crystal, space group, system, functional, result
ordered Cd₀.₂₅Zn₀.₇₅Se, #25, -, r2SCAN, lattice constant a 4.070 Å; lattice constant b 8.188 Å; lattice constant c 5.793 Å
delta-Al₃Pd₂, -, "Ag_{Pd} center, 5.56% Ag", r2SCAN, lattice constant a 4.227 Å; lattice constant c 5.166 Å; mean distance from the doped site to its 11 nearest neighbours 2.739 Å; change in volume per atom 0.592 %
Sc-Pt-Ga compound Sc₂Pt₂Ga, -, "(100) thin film, about 8 Å thick (on the ordered crystal's own axes)", PBEsol, lattice constant a 5.451 Å; lattice constant b 7.688 Å; mean distance to the nearest neighbour 2.605 Å; height between the outermost atoms 6.700 Å
yttrium scandium antimonide YScSb₂, #164, -, r2SCAN, lattice constant a 4.256 Å; lattice constant c 7.227 Å; density 5.529 g/cm³; mean distance to the nearest neighbour 3.019 Å; shortest distance between two atoms 2.986 Å